| Compound | System | Functional | Remark | Result |
|---|---|---|---|---|
| a-In-Zn-O (cation ratio In:Zn = 1:5) | Zn atom (bonded to 4 O; 2.37 Å from the defect) at interstitial H (charge +1; as a hydroxyl; nearest metals Zn at 2.4 Å, Zn at 2.4 Å, Zn at 2.5 Å, Zn at 2.6 Å and Zn at 2.7 Å) | DFT (r2SCAN) | such values missed their lab check; a learned potential made the glass; includes a lasting rearrangement of the glass | C_Q(⁶⁷Zn) -14.4 MHz; quadrupolar asymmetry parameter η_Q 0.67 |
| a-Ga-Zn-O (cation ratio Ga:Zn = 1:5) | Zn atom (bonded to 4 O; 2.59 Å from the defect) at an O vacancy with one H 2.1 Å away (charge -1; as H on metal; the missing O was bonded to 1 Ga and 2 Zn; the metals nearest to the vacant site are Ga at 1.4 Å, Zn at 1.7 Å, Zn at 1.7 Å, Zn at 2.9 Å and Ga at 3.2 Å) | DFT (r2SCAN) | such values missed their lab check; a learned potential made the glass; metals trap two of the electrons, and in HSE06 such forms are almost never as stable as charge +1 | C_Q(⁶⁷Zn) -16.9 MHz; quadrupolar asymmetry parameter η_Q 0.38 |
| amorphous In-Zn oxide (In:Zn = 1:2) | Zn atom (bonded to 4 O and 1 H; to 4 O without the defect; 1.69 Å from the defect) at interstitial H (charge -1; as H on metal; nearest metals Zn at 1.6 Å, Zn at 1.7 Å, Zn at 3.2 Å, Zn at 3.2 Å and Zn at 3.2 Å) | HSE06 on r2SCAN geometries | such values missed their lab check; a learned potential made the glass; usually not the lowest form at this charge | C_Q(⁶⁷Zn) -17.8 MHz |
| a-Ga-Zn-O (cation ratio Ga:Zn = 1:2) | Zn atom (with a share of the trapped electrons; neighbours O at 1.98, 2.04 and 2.23 Å; nearest metal Zn at 2.34 Å; 4.12 Å from the defect) at interstitial H (charge -1; as a hydroxyl; nearest metals Zn at 2.2 Å, Zn at 2.4 Å, Zn at 2.4 Å, Zn at 2.4 Å and Zn at 2.7 Å) | HSE06 on r2SCAN geometries | such values missed their lab check; a learned potential made the glass; metals trap two of the electrons, and in HSE06 such forms are almost never as stable as charge +1; includes a lasting rearrangement of the glass | C_Q(⁶⁷Zn) 23.5 MHz; quadrupolar asymmetry parameter η_Q 0.88 |
| In-Ga-Zn oxide (amorphous, 1:3:6 metal atomic ratio) | Zn atom (bonded to 4 O at 1.90 to 2.15 Å), defect-free, quenched sample 5 | LAK on r2SCAN geometries | such values missed their lab check; a learned potential made the glass | C_Q(⁶⁷Zn) 27.1 MHz |
| a-Ga-Zn-O (cation ratio Ga:Zn = 1:1) | Zn atom (bonded to 4 O; 3.58 Å from the defect) at interstitial H (charge -1; as H on metal; nearest metals Zn at 1.6 Å, Zn at 1.8 Å, Ga at 2.8 Å, Zn at 2.9 Å and Zn at 2.9 Å) | HSE06 on r2SCAN geometries | such values missed their lab check; a learned potential made the glass; usually not the lowest form at this charge | C_Q(⁶⁷Zn) -28.3 MHz |